Simulation summary

Calculations on outward H diffusion at the Mo/Si-terminated (110) facet of tetragonal MoSi2 (the most weakly bound atom of an adsorbed layer of 9.3 H atoms/nm² (5 per cell), with the others left on the surface, from its most stable site 2.15 to 4.3 Å deep to that up to 2.15 Å deep) with rev-vdW-DF2 (remark: not checked against measurements) yield an effective barrier for the overall process, ZPE not included of 0.43 eV, a ZPE correction to the activation energy of 0 eV and a pre-exp. factor (300 °C) of 9.9e+12 s⁻¹.